Computed values

Formula  System  Method  Remark  avg. O K-edge XAS ΔE$_{onset}$ (3 sites bonded to 1 Ga + 2 Zn, ref. same atom without defect) [eV]  avg. O K-edge XAS ΔE$_{onset}$ (3 sites bonded to 2 In + 1 Ga, ref. same atom without defect) [eV]  Mean change in the O K-edge absorption threshold of each atom on introducing the defect, over the 3 O atoms bonded to 2 In, 1 Ga and 1 Zn [eV]  avg. O K-edge XAS ΔE$_{onset}$ (4 sites bonded to 2 In + 1 Zn, ref. same atom without defect) [eV]  avg. O K-edge XAS ΔE$_{onset}$ (3 sites bonded to 2 In + 2 Zn, ref. same atom without defect) [eV]  Mean change in the O K-edge absorption threshold of each atom on introducing the defect, over the 5 O atoms bonded to 1 In, 1 Ga and 1 Zn [eV]
amorphous InGaZnO4 of low density (5.24 g/cm³)  O atom (of those within 4 Å) whose 1s level changes most at an O vacancy (charge +2)  r2SCAN with half a core hole  such values missed their lab check; a learned potential made the glass; some sites aren't minima in HSE06; most sites include a lasting rearrangement of the glass  -0.60  -0.17  -0.31  -0.29  0.18  0.01